[WC] Ru6NbTi in P4/mmm: V/N = 14.1 Å³ per atom